Calculated properties

r2SCAN meta-GGA predicts that La3EuHf4O14 in R-3m, no. 166 has an electron DOS effective mass of 6.6 m_0, an effective density of states at the conduction band edge at 300 K of 4.2e+20 cm⁻³, an energy offset of the next same-spin conduction band of 3.88 eV, an absolute energy difference between the majority- and minority-spin conduction band edges of 3.77 eV, an effective mass of a hole (m*_h) of 5.1 m_0 and an effective hole mass for density of states calculations of 5.9 m_0. r²SCAN+rVV10 predicts that RbGdTeSe in R3m has an electron DOS effective mass of 1.2 m_0, an effective density of states at the conduction band edge at 300 K of 3.2e+19 cm⁻³, an energy offset of the next same-spin conduction band of 0.18 eV, an effective mass of a hole (m*_h) of 0.72 m_0, an effective hole mass for density of states calculations of 1.4 m_0 and an effective density of states at the valence band edge at 300 K of 4.1e+19 cm⁻³.